DFT results

formula, symmetry, system, functional, remark, result, lab value
VNb₇, P2/m, -, RPBE, -, density of states within about 0.2 eV of the Fermi level 1.480 states/eV per atom, -
ZrTaCN, R3m, "+4.5% biaxial strain in the (0001) plane, other dimensions held", DFT-PBE, -, "density of states within about 0.2 eV of the Fermi level 0.350 states/eV per atom; mean Fermi velocity 6.665 10⁵ m/s; energy relative to the unstrained cell 86.66 meV/atom; mean in-plane stress, positive in tension 23.99 GPa", -
CoRu2Si6, P-3m1, -, DFT-PBE, -, density of states within about 0.2 eV of the Fermi level 0.411 states/eV per atom, -
VNbHf₂N₄, C2/m, uniaxial strain ε = -1.6% along [010], DFT-PBEsol, -, "density of states within about 0.2 eV of the Fermi level 0.404 states/eV per atom; spin polarisation near the Fermi level -2.58 %; largest spin moment on one atom 0.381 μB; energy relative to the unstrained cell 3.218 meV/atom; uniaxial stress, positive in tension -6.128 GPa", -
CsCl-type CoSi, Pm-3m, at 1.5 GPa, DFT-PBEsol, -, density of states within about 0.2 eV of the Fermi level 0.905 states/eV per atom; mean Fermi velocity 2.594 10⁵ m/s; spin polarisation near the Fermi level -51.01 %; largest spin moment on one atom 0.424 μB, -
PtCu2Al3, Fmm2, at 3 GPa, optB88-vdW, -, density of states within about 0.2 eV of the Fermi level 0.344 states/eV per atom, -
Ni₂CoPt₃Fe₂, Pmm2, -, DFT-PBE, -, density of states within about 0.2 eV of the Fermi level 0.662 states/eV per atom; spin polarisation near the Fermi level -41.13 %; largest spin moment on one atom 3.057 μB, -
Ga₂NiLa, Cmmm, -, LDA (VWN), -, density of states within about 0.2 eV of the Fermi level 0.738 states/eV per atom, -
Zr2SeTe3, P3m1, +1.5% shear strain between [11-20] and [0001], PBE+D3(BJ), -, density of states within about 0.2 eV of the Fermi level 0.305 states/eV per atom; energy relative to the unstrained cell 0.417 meV/atom; shear stress 0.322 GPa, -
TaZnO₃, Pm3̄m, -, DFT-PBE, -, density of states within about 0.2 eV of the Fermi level 0.353 states/eV per atom; shear modulus (Hill average) 64.77 GPa; Young's modulus (Hill average) 175.4 GPa; elastic constant C11 396.8 GPa; elastic constant C12 102.0 GPa; elastic constant C44 34.57 GPa, -
MnP-type FeAs, Pnma, -2.4% biaxial strain in the (010) plane, DFT-PBE, doubtful, density of states within about 0.2 eV of the Fermi level 0.487 states/eV per atom; energy relative to the unstrained cell 13.88 meV/atom, -
Mn₆GeSi, P4/mmm, using the Ru₆GeSi cell parameters, DFT (LDA), -, density of states within about 0.2 eV of the Fermi level 1.420 states/eV per atom; spin polarisation near the Fermi level -8.31 %; largest spin moment on one atom 2.614 μB, -
FeNaAs, P4/nmm, (001) plane strained biaxially by +2.4%, MS2, -, density of states within about 0.2 eV of the Fermi level 0.463 states/eV per atom, -
beta-tin Ge, I4₁/amd, -, DFT-r2SCAN, -, density of states within about 0.2 eV of the Fermi level 0.361 states/eV per atom; mean Fermi velocity 14.30 10⁵ m/s, -
AuC₆, P6/mmm, pressurized to 6 GPa, r2SCAN+SOC, -, density of states within about 0.2 eV of the Fermi level 0.145 states/eV per atom, -
Sn, Ia3̄, -, DFT-r2SCAN, -, density of states within about 0.2 eV of the Fermi level 0.249 states/eV per atom, -
MnAl, Pm-3m, +4.5% shear strain between [110] and [001], DFT-r2SCAN, -, density of states within about 0.2 eV of the Fermi level 0.523 states/eV per atom; mean Fermi velocity 5.380 10⁵ m/s; spin polarisation near the Fermi level -43.05 %; largest spin moment on one atom 3.337 μB, "unstrained MnAl (τ, P4/mmm): ordered moment 1.94 μB (for Mn)"
rock-salt HgSe, Fm-3m, -, MS2, -, density of states within about 0.2 eV of the Fermi level 0.493 states/eV per atom; mean Fermi velocity 6.644 10⁵ m/s, -
Ru₃Sb₄, C2/m, -, DFT-PBEsol, -, density of states within about 0.2 eV of the Fermi level 0.574 states/eV per atom, -
Ni₆PtFe, P4/mmm, "+2.4% shear, axes [110] and [001]", DFT-PBEsol, -, density of states within about 0.2 eV of the Fermi level 1.248 states/eV per atom; spin polarisation near the Fermi level -61.42 %; largest spin moment on one atom 2.808 μB; energy relative to the unstrained cell 2.727 meV/atom; shear stress 3.292 GPa, -
WSe₂, P4₂/mnm, -, DFT-r2SCAN, -, density of states within about 0.2 eV of the Fermi level 0.644 states/eV per atom, -
ZrTiSi4, Amm2, -3.6% biaxial strain in the (100) plane, DFT (LDA), -, "density of states within about 0.2 eV of the Fermi level 0.234 states/eV per atom; energy relative to the unstrained cell 35.79 meV/atom; mean in-plane stress, positive in tension -11.09 GPa", -
Ga₂NSb, P4̄m2, -, optB88-vdW, doubtful, density of states within about 0.2 eV of the Fermi level 0.351 states/eV per atom, -
Zr₄HfCN₄, Imm2, "+1.5% shear, axes [100] and [001]", DFT-PBEsol, -, density of states within about 0.2 eV of the Fermi level 0.310 states/eV per atom; energy relative to the unstrained cell 1.903 meV/atom; shear stress 3.430 GPa, -
NbTaC, P3m1, "+4.5% biaxial strain parallel to (101̄0), zero out-of-plane strain", rSCAN, "doubtful: the k-mesh, or the interpolation on it, may be too coarse", density of states within about 0.2 eV of the Fermi level 0.222 states/eV per atom, -
In₂ScP₂Sb, P6̄m2, using the ScIn₂P₂As cell parameters, DFT (LDA), -, density of states within about 0.2 eV of the Fermi level 0.460 states/eV per atom, -
Mo₃W₃Ta, Cm, (001) plane strained biaxially by +1%, DFT-PBE, -, "density of states within about 0.2 eV of the Fermi level 0.445 states/eV per atom; energy relative to the unstrained cell 4.329 meV/atom; mean in-plane stress, positive in tension 4.478 GPa", -
SbGaAs₂, P4̄m2, -, SCAN, -, density of states within about 0.2 eV of the Fermi level 0.433 states/eV per atom; mean Fermi velocity 5.005 10⁵ m/s, -
BaPd2P2, P4/mmm, -, PW91, -, density of states within about 0.2 eV of the Fermi level 0.326 states/eV per atom, -
CuCaOS, Pmmm, -, revPBE, doubtful, density of states within about 0.2 eV of the Fermi level 0.248 states/eV per atom, -
AgLaO₃, Pm3̄m, -, DFT (LDA), -, density of states within about 0.2 eV of the Fermi level 0.173 states/eV per atom, -
VSrSb₂, I4/mmm, -, DFT-PBE, not the ground state, density of states within about 0.2 eV of the Fermi level 0.575 states/eV per atom; spin polarisation near the Fermi level -19.58 %; largest spin moment on one atom 0.669 μB, -